Simulation summary

hybrid DFT (HSE06) run on Zn2BiSbO6 (R-3, rhombohedral), Se on the O site (Se_O), 1 in 18 finished: substitutional energy = 2.33 eV
HSE12 run on magnesium indium selenide(101) (I-42m, tetragonal), 15.5 Å film finished: conduction band minimum below the vacuum level = 4.55 eV
DFT (r2SCAN) run on KCaAs(100) (P4/nmm, tetragonal), 10.1 Å film finished: E_surf = 0.51 J m⁻²
hybrid DFT (HSE06) run on A15 Cr3Pt, Mn on the Pt site (Mn_Pt), 1 in 8 (remark: doubtful: the cells may differ in a second way, such as a distortion that only some of them made, so their differences needn't come from the stated change) finished: substitutional energy = 0.90 eV
DFT (r2SCAN) run on CsCl-type NiMn, Al on the Mn site (Al_Mn), 1 in 16 finished: substitutional energy = -0.60 eV
hybrid DFT (HSE06) run on β-NbPt3, Cd on the Nb site (Cd_Nb) (site 2 of 2), 1 in 8 finished: mean density of states in a window of roughly ±0.4 eV centred on E_F = 0.364 states/eV per atom
PBEsol+DMFT run on Ni3Fe3Cu2 (Cmmm, orthorhombic) finished: maximum long-time d-shell magnetic moment in the paramagnetic phase = 2.397 μB, largest instantaneous d-shell magnetic moment = 2.654 μB
hybrid DFT (HSE06) run on Mg2CdZnSe4(100) (I-42m, tetragonal), 8.9 Å film finished: calculated minimum direct energy gap = 1.216 eV
DFT (PBEsol) run on Ca2Au4InAl3 (P-4m2, tetragonal), neutral Al vacancy (V_Al) (5-fold site), 30-atom cell finished: mean density of states in a window of roughly ±0.4 eV centred on E_F = 0.439 states/eV per atom
DFT (PBEsol) run on BaScCuTe3 (P2_1/m, monoclinic) (remark: doubtful: it relaxed to a cell whose proportions differ from the given one's by over 8%) finished: calculated electronic gap between occupied and empty levels = 0.044 eV
SevenNet-l3i5 (machine-learned potential) run on Tl2TeCl2Br4 (C2/m, monoclinic), Cd on the Tl site (Cd_Tl), 1 in 8 finished: substitutional energy = 0.09 eV
DFT (r2SCAN) run on Cr4Al (I4/m, tetragonal) finished: calculated band-gap energy = 0.00 eV